Crystal  Space group  Theory  Directional harmonic mean hole mass ⟨1/m$_{h}$*⟩⁻¹ [m_e]
hexagonal NaNbSe$_{2}$  P$\bar{6}$m2, #187  PBEsol  0.749